According to LAK on r2SCAN geometries, an O atom (bonded to 1 In and 3 Zn; 2.85 Å from the defect) at an O vacancy (charge +2; the missing O was bonded to 1 In and 2 Zn; nearest metals Zn at 2.2 Å, In at 2.2 Å, Zn at 2.2 Å, Zn at 2.5 Å and Zn at 2.8 Å) in amorphous In-Zn mixed oxide with a molar In-to-Zn ratio of 1:3 (remark: such values missed their lab check; a learned potential made the glass) has a quadrupole coupling C_Q of ¹⁷O of -1.74 MHz.